Simulation summary

Crystal & Symmetry & Functional & ΔE$_f$ [eV atom⁻¹] \\
\hline
Fe$_3$Ga$_2$Si$_4$ (iron gallium silicide) & Cmcm, No. 63 & r²SCAN & -0.1 \\